- (101)-oriented α-cristobalite SiO2 with a single-silanol surface concentration of 4.9 × 10¹⁴ cm⁻², C atom (in C5H9N2, which has no bond to the surface; bonded to 3 H and N; one of 2 alike) of reacted 1,3-dimethylimidazol-2-ylidene (turned into C5H9N2 (with H from the slab, with no bond to the surface)), surface concentration Γ = 0.61 nm⁻²: PBEsol ΔSCF on r²SCAN+rVV10 geometries (remark: not checked against measurements; other products may be lower) core-level C 1s binding-energy shift (relative to C bonded to 3 H and N in gaseous IMe) 0.62 eV
- Al2SiO5 layer on the (0001) surface of GaN, Si atom (bonded to 4 O at 1.56 to 1.69 Å; 4.6 Å into the amorphous Al2SiO5 from the interface at the N face (000-1) of GaN) in a stack: HSE06 hybrid DFT (remark: one small model of the interface) ground-state intrinsic atomic orbital (IAO) charge on the silicon atom 1.79 e
- a-Al2O3 (7.2 OH/nm²), N,N-dimethylaniline adsorbed, A = 1.11 nm², P = 10 Pa: transition-state theory on r²SCAN+rVV10 (remark: not checked against measurements; one patch of a glass that a learned potential made; the slab has a lower form) log10 of the equilibrium fractional coverage of the molecular (non-dissociated) precursor state at 250 °C, ignoring its reactions -2.9
- Si(100)-(2×1):Cl with one Cl on each dimer atom, etch step (*Ge)(*Si)(*SiCl)SiCl + HCl(g) → (*Ge)(*Si)SiCl2 + *SiHCl (HCl breaking the Si-Si dimer bond; Ge in place of one of the site's Si neighbours), cell area 1.18 nm²: r²SCAN+rVV10 d_Si-Cl (new bond, product) 2.06 Å, d_Si-H (new bond, product) 1.50 Å